{"formula": "ordered Mg0.5Zn0.5S", "sg": "Pna21", "case": "wavelength: 2090", "xc": "at 2090 nm, r2SCAN carried to HSE06's gap by Miller's rule", "maximum phase-matched d_eff at 2090 nm [pm/V]": 0.27, "phase-matched second-harmonic figure of merit d_eff²/n³ at a fundamental wavelength of 2090 nm [pm²/V²]": 0.01, "Kurtz–Perry effective NLO coefficient dKP at a fundamental wavelength of 2090 nm [pm/V]": 1.70, "largest second-harmonic d coefficient for all-parallel polarisations at a fundamental wavelength of 2090 nm [pm/V]": 3.10}